Ca2Pt3Cu (space group R-3m); DFT-PBEsol; basal-plane resistivity scaling figure of merit (ρ_0λ): 13.25 10⁻¹⁶ Ω m²; c-axis resistivity scaling figure of merit (ρ_0λ): 14.17 10⁻¹⁶ Ω m²; Poisson's ratio (Voigt–Reuss–Hill average): 0.308; longitudinal sound speed in the polycrystalline material: 4.295 km s⁻¹; speed of sound (shear waves, polycrystal): 2.261 km s⁻¹; θ_D from the mean sound velocity: 289.0 K
SnCuZr2 (space group P4/mmm, #123); DFT (r2SCAN); basal-plane resistivity scaling figure of merit (ρ_0λ): 10.38 10⁻¹⁶ Ω m²; c-axis resistivity scaling figure of merit (ρ_0λ): 13.32 10⁻¹⁶ Ω m²
titanium(III) nitride, -1.2% (111) biaxial strain; DFT-PBEsol; basal-plane resistivity scaling figure of merit (ρ_0λ): 5.807 10⁻¹⁶ Ω m²; c-axis resistivity scaling figure of merit (ρ_0λ): 5.979 10⁻¹⁶ Ω m²; strain energy: 4.863 meV atom⁻¹; average in-plane stress (tensile positive): -7.310 GPa
CsN2 (space group I4/mmm, #139), in the CsO2 lattice; DFT (r2SCAN); basal-plane resistivity scaling figure of merit (ρ_0λ): 21.99 10⁻¹⁶ Ω m²; c-axis resistivity scaling figure of merit (ρ_0λ): 12.29 10⁻¹⁶ Ω m²
Y2PTe (space group R-3m, #166); DFT (r2SCAN); basal-plane resistivity scaling figure of merit (ρ_0λ): 16.49 10⁻¹⁶ Ω m²; c-axis resistivity scaling figure of merit (ρ_0λ): 44.59 10⁻¹⁶ Ω m²
AuAs (space group I4/mmm, #139), in the AuSb lattice; DFT (r2SCAN); basal-plane resistivity scaling figure of merit (ρ_0λ): 8.280 10⁻¹⁶ Ω m²; c-axis resistivity scaling figure of merit (ρ_0λ): 107.3 10⁻¹⁶ Ω m²
WRh (space group P4/mmm); DFT (LDA); basal-plane resistivity scaling figure of merit (ρ_0λ): 7.116 10⁻¹⁶ Ω m²; c-axis resistivity scaling figure of merit (ρ_0λ): 8.198 10⁻¹⁶ Ω m²; Voigt–Reuss–Hill shear modulus: 179.5 GPa; Hill-averaged Young's modulus: 459.1 GPa; single-crystal elastic constant C11: 686.1 GPa; single-crystal elastic constant C12: 120.9 GPa
SnNiBaGe2 (space group I4mm, #107); DFT-PBEsol; basal-plane resistivity scaling figure of merit (ρ_0λ): 13.93 10⁻¹⁶ Ω m²; c-axis resistivity scaling figure of merit (ρ_0λ): 22.43 10⁻¹⁶ Ω m²; Poisson's ratio (Voigt–Reuss–Hill average): 0.267; longitudinal sound speed in the polycrystalline material: 4.260 km s⁻¹; speed of sound (shear waves, polycrystal): 2.403 km s⁻¹; θ_D from the mean sound velocity: 286.6 K
Pt2InSn (space group P4/mmm), on the lattice of Rh2InSn; DFT-PBEsol; basal-plane resistivity scaling figure of merit (ρ_0λ): 10.81 10⁻¹⁶ Ω m²; c-axis resistivity scaling figure of merit (ρ_0λ): 8.962 10⁻¹⁶ Ω m²
LaY2TiO (space group P4/mmm); DFT-PBEsol; basal-plane resistivity scaling figure of merit (ρ_0λ): 14.24 10⁻¹⁶ Ω m²; c-axis resistivity scaling figure of merit (ρ_0λ): 11.63 10⁻¹⁶ Ω m²; Poisson's ratio (Voigt–Reuss–Hill average): 0.263; longitudinal sound speed in the polycrystalline material: 4.884 km s⁻¹; speed of sound (shear waves, polycrystal): 2.770 km s⁻¹; θ_D from the mean sound velocity: 327.2 K
HfZrCuZn (space group P4mm), on the lattice of HfZrPdZn; DFT-PBEsol; basal-plane resistivity scaling figure of merit (ρ_0λ): 10.48 10⁻¹⁶ Ω m²; c-axis resistivity scaling figure of merit (ρ_0λ): 16.41 10⁻¹⁶ Ω m²
CaAu2Si (space group R-3m), on the lattice of CaCu2Si; DFT-PBEsol; basal-plane resistivity scaling figure of merit (ρ_0λ): 7.170 10⁻¹⁶ Ω m²; c-axis resistivity scaling figure of merit (ρ_0λ): 30.75 10⁻¹⁶ Ω m²
Zn2CuAg (space group I4/mmm, #139); DFT (r2SCAN); basal-plane resistivity scaling figure of merit (ρ_0λ): 7.685 10⁻¹⁶ Ω m²; c-axis resistivity scaling figure of merit (ρ_0λ): 7.531 10⁻¹⁶ Ω m²
scandium monoselenide (space group P-6m2, #187); DFT (r2SCAN); basal-plane resistivity scaling figure of merit (ρ_0λ): 9.580 10⁻¹⁶ Ω m²; c-axis resistivity scaling figure of merit (ρ_0λ): 13.37 10⁻¹⁶ Ω m²
body-centered tetragonal indium metal, uniaxial strain ∥ [001]: +1%; BLYP; basal-plane resistivity scaling figure of merit (ρ_0λ): 8.824 10⁻¹⁶ Ω m²; c-axis resistivity scaling figure of merit (ρ_0λ): 9.164 10⁻¹⁶ Ω m²
GaZn2LaMg (space group I-4m2, #119); DFT-PBEsol; basal-plane resistivity scaling figure of merit (ρ_0λ): 15.01 10⁻¹⁶ Ω m²; c-axis resistivity scaling figure of merit (ρ_0λ): 14.16 10⁻¹⁶ Ω m²; Poisson's ratio (Voigt–Reuss–Hill average): 0.249; longitudinal sound speed in the polycrystalline material: 4.511 km s⁻¹; speed of sound (shear waves, polycrystal): 2.607 km s⁻¹; θ_D from the mean sound velocity: 315.9 K
Ru3Ta2Sc (space group P4/mmm, #123); DFT-PBEsol; basal-plane resistivity scaling figure of merit (ρ_0λ): 10.88 10⁻¹⁶ Ω m²; c-axis resistivity scaling figure of merit (ρ_0λ): 33.84 10⁻¹⁶ Ω m²; Poisson's ratio (Voigt–Reuss–Hill average): 0.332; longitudinal sound speed in the polycrystalline material: 5.166 km s⁻¹; speed of sound (shear waves, polycrystal): 2.591 km s⁻¹; θ_D from the mean sound velocity: 346.3 K
CuAg (space group R-3m, #166); AM05; basal-plane resistivity scaling figure of merit (ρ_0λ): 7.527 10⁻¹⁶ Ω m²; c-axis resistivity scaling figure of merit (ρ_0λ): 7.857 10⁻¹⁶ Ω m²
PdPtRhNb (space group I-4m2, #119), in the NbRhPtCu lattice; DFT (r2SCAN); basal-plane resistivity scaling figure of merit (ρ_0λ): 12.75 10⁻¹⁶ Ω m²; c-axis resistivity scaling figure of merit (ρ_0λ): 9.126 10⁻¹⁶ Ω m²
PtBaSb (space group P-6m2, #187); DFT (r2SCAN); basal-plane resistivity scaling figure of merit (ρ_0λ): 13.44 10⁻¹⁶ Ω m²; c-axis resistivity scaling figure of merit (ρ_0λ): 66.30 10⁻¹⁶ Ω m²
ordered Ta0.5Nb0.5Pd (space group P4/mmm, #123); DFT-PBEsol; basal-plane resistivity scaling figure of merit (ρ_0λ): 7.233 10⁻¹⁶ Ω m²; c-axis resistivity scaling figure of merit (ρ_0λ): 7.216 10⁻¹⁶ Ω m²; Poisson's ratio (Voigt–Reuss–Hill average): 0.333
LiPt2Y (space group I4/mmm, #139), in the YPt2Cu lattice; DFT-PBEsol; basal-plane resistivity scaling figure of merit (ρ_0λ): 10.76 10⁻¹⁶ Ω m²; c-axis resistivity scaling figure of merit (ρ_0λ): 9.816 10⁻¹⁶ Ω m²
AlMg3Ba2 (space group R-3m, #166); DFT-PBEsol; basal-plane resistivity scaling figure of merit (ρ_0λ): 21.32 10⁻¹⁶ Ω m²; c-axis resistivity scaling figure of merit (ρ_0λ): 15.29 10⁻¹⁶ Ω m²; Poisson's ratio (Voigt–Reuss–Hill average): 0.250; longitudinal sound speed in the polycrystalline material: 3.803 km s⁻¹; speed of sound (shear waves, polycrystal): 2.195 km s⁻¹; θ_D from the mean sound velocity: 233.0 K
RhZr2Y (space group P4mm, #99); DFT-PBEsol; basal-plane resistivity scaling figure of merit (ρ_0λ): 8.749 10⁻¹⁶ Ω m²; c-axis resistivity scaling figure of merit (ρ_0λ): 15.28 10⁻¹⁶ Ω m²; Poisson's ratio (Voigt–Reuss–Hill average): 0.336; longitudinal sound speed in the polycrystalline material: 4.356 km s⁻¹; speed of sound (shear waves, polycrystal): 2.167 km s⁻¹; θ_D from the mean sound velocity: 261.2 K